DFT results

Ir on the Ti site (IrTi) in tetragonal SrTiO3 (space group I4/mcm, no. 140) (net spin 3 μB at charge +2 and 2 μB at charge +1) was studied in DFT (r2SCAN) (remark: the carrier changes its orbital on the way; depends on the cell's size; may include a distortion of the host itself; such barriers missed their lab check, and real ones can be far lower), where its Marcus capture barrier (electron capture at charge +2) equals 0.16 eV and its Marcus capture barrier (hole capture at charge +1) equals 0.01 eV.
N on the O site (NO) in α-quartz GeO2 (net spin 2 μB at charge +1 and 1 μB at charge 0) was studied in hybrid DFT (HSE06) (remark: the same atoms are lower as another defect; such barriers missed their lab check, and real ones can be far lower), where its Marcus capture barrier (electron capture at charge +1) equals 1.09 eV and its Marcus capture barrier (hole capture at charge 0) equals 0.00 eV.
Hg on the Al site (HgAl) in α-Al2O3 (net spin 1 μB at charge 0 and 0 μB at charge -1) was studied in DD-r2SCAN (remark: such barriers missed their lab check, and real ones can be far lower), where its Marcus capture barrier (hole capture at charge -1) equals 0.35 eV.
Re on the Al site (ReAl) in aluminum nitride AlN (net spin 1 μB at charge +3 and 2 μB at charge +2) was studied in DD-r2SCAN (remark: such barriers missed their lab check, and real ones can be far lower), where its Marcus capture barrier (hole capture at charge +2) equals 0.00 eV.